formula & symmetry & case & method & remark & density of states within about 0.4 eV of the Fermi level [states/eV per atom] \\
\hline
AgCu2Al & P3m1 & on the lattice of AgCu2Sn & PBE+D3(BJ) & doubtful & 0.279 \\